formula; case; theory; remark; result
amorphous Ga-Zn oxide (Ga:Zn = 2:1); "O atom (of a hydroxyl; neighbours Ga at 1.84 Å (which has 4 O), Zn at 2.00 Å (4 O); H at 0.973 Å; 0.97 Å from the defect) at interstitial H (charge +1; as a hydroxyl; nearest metals Ga at 2.5 Å, Zn at 2.6 Å, Ga at 3.2 Å, Zn at 3.3 Å and Ga at 3.3 Å), 1 eV broadening, energy scale calibrated to ZnO's measured peak"; r2SCAN with half a core hole; "such values missed their lab check; a learned potential made the glass; includes a lasting rearrangement of the glass"; "E_onset (O K-edge, σ = 0.25 Mb) 534.16 eV; centre of gravity of the oxygen K-edge X-ray absorption spectrum over 528–548 eV 540.32 eV; E_peak of the O K-edge absorption (single peak) 539.0 eV"
isolated Bi adatom at the A step of stepped Pd(111) (square microfacet); -; RPBE; "the same calculation in r2SCAN+rVV10 missed its lab check on metal adatoms; the slab's magnetism may be an artefact"; adsorption energy at the step foot, relative to the free atom (negative = bound) -4.207 eV
Si0.5Ge0.5(100) slab with one Si-bound OH and one Ge-bound H per dimer, alternating between the two sides of the row; "Sn atom (in C8H26N4Sn; bonded to 4 N, and to Ge of the surface) of reacted Sn(NMe2)4 (turned into C8H26N4Sn (with H2 from the slab, on Ge)), coverage 0.82 × 10¹⁴ cm⁻²"; r2SCAN+rVV10; "one random arrangement of the alloy; other products may be lower"; "minimum Sn–N bond length 2.05 Å; Sn-N bond length (max) 2.44 Å; distance from adsorbate Sn to the bonded surface Ge atom 2.72 Å; Δz above the uppermost heavy atom of the adsorbate-free surface 1.2 Å"
As on Mo's site in free-standing monolayer 2H-MoS2; -; rev-vdW-DF2; such values missed their lab check; "E(0/+) - E_VBM 0.00 eV; donor ionization energy (0/+) 1.72 eV; position of the +1/0 defect transition level relative to E_vac -6.16 eV; acceptor ionization energy (-/0) 0.86 eV; E_CBM - E(-/0) 0.87 eV; position of the 0/-1 defect transition level relative to E_vac -5.30 eV"
Pt substituted at the Ni position in non-crystalline Ni50Ta50; sample mean, one value per site; r²SCAN; "not checked against measurements; a learned potential made the glass; only 2 sites gave a value"; substitutional energy with respect to bulk platinum and bulk nickel -0.65 eV
non-crystalline In–Ga–Zn oxide with [In]:[Ga]:[Zn] = 3:1:2; "Zn atom (with a share of the trapped electrons; neighbours O at 1.92, 2.08 and 2.21 Å; nearest metal Ga at 2.47 Å; 2.64 Å from the defect) at interstitial H (charge -1; as a hydroxyl; nearest metals Ga at 2.3 Å, Zn at 2.6 Å, In at 2.7 Å, Ga at 2.8 Å and In at 2.8 Å)"; r2SCAN ΔSCF; "not checked against measurements; a learned potential made the glass; it may ionize in a larger cell; metals trap two of the electrons, and in HSE06 such forms are almost never as stable as charge +1; without the cell's charged background, about 0.2 eV higher per unit of positive charge"; XPS chemical shift ΔE_b of the Zn 2p level relative to its mean in the defect-free film -0.17 eV
non-crystalline In–Ga–Zn oxide with [In]:[Ga]:[Zn] = 4:1:1; "O atom (of a hydroxyl; neighbours In at 2.09 Å (which has 6 O), In at 2.19 Å (5 O); H at 0.976 Å; 0.98 Å from the defect) at interstitial H (charge +1; as a hydroxyl; nearest metals Zn at 2.5 Å, In at 2.6 Å, In at 2.6 Å, In at 3.3 Å and Zn at 3.4 Å)"; r2SCAN with half a core hole; "such values missed their lab check; a learned potential made the glass"; "O K-edge XAS onset shift vs. the same atom in the defect-free structure 2.10 eV; shift in the center of gravity of the O K-edge absorption relative to the same atom without the defect 1.43 eV"
Co diffusion along the Σ13 (510)[001] symmetric tilt grain boundary in fcc Cu; -; GGA-PBEsol; the same calculation in r2SCAN missed its lab check; "relative energy of substitutional Co, referenced to the most stable Co state there 0.00 eV; energy of substitutional Co paired with an Cu-site vacancy, relative to the lowest-energy Co state there 0.09 eV; ΔE of the Co interstitial or interstitialcy vs. the most stable Co configuration there 0.02 eV"
MgAl2O4 spinel; Ag interstitial defect; HSE; "a lower state may be missing; this method missed its lab check on levels"; "zero-phonon energy for electron capture at a centre of charge +2 5.76 eV; lattice relaxation energy for electron capture by the +2 charge state 1.23 eV; mean energy of the phonons coupled to electron capture by a center of charge +2 83 meV; lower limit of the Huang-Rhys parameter for electron capture at q = +2 14.9; classical electron capture barrier ΔE_b (initial charge +2) 4.16 eV; vertical emission energy for radiative electron capture by the +2 state 4.53 eV"
shorted metal-ferroelectric-metal structure of Pca2_1 Hf0.5Zr0.5O2(001) with W(110) as top and bottom electrodes; film: ordered alloy of 8 cation planes, electrodes: bcc W strained to the film, interfaces: abrupt, single domain, P reference: cubic fluorite, added N at top interface: 1/2 per outermost cation, P direction: toward top interface; LDA on r2SCAN+rVV10 geometries; not checked against measurements; out-of-plane electric field E_z inside the film (negative if antiparallel to P) 2.2 MV/cm
SiO2/Si(110); "added S atom (bonded to 1 H at 1.34 Å and 1 Si at 2.11 Å with an angle of 95°; 2.8 Å into the amorphous SiO2 from the interface) at a Si dangling bond (backed by two O and one Si) with added SH (charge 0; 2.1 Å into the amorphous SiO2 from the interface) in a stack"; PBEsol ΔSCF on HSE06 geometries; "atoms' shifts narrowly missed their lab check; one small model of the interface"; S 2p3/2 peak position in binding energy (zero at the Si VBM, one-point experimental calibration) 162.70 eV
H2* → 2 H* on the (112) facet of tetragonal WSi2, Si-terminated and precovered with 9.6 Cl per nm²; lateral cell area: 1.24 nm²; harmonic transition-state theory on RPBE//rev-vdW-DF2; "the barrier may be far too high, as the path may not begin at the reactant's lowest pose; the saddle has no imaginary mode on a rigid slab; the surface itself rearranges; counts from the reactant's rearranged layer; the search may have missed a lower arrangement of the layer; may include a further rebuilding of the surface; DFT didn't follow the whole path"; log10 of the reactive sticking coefficient at 300 °C, neglecting site blocking by the layer -10.5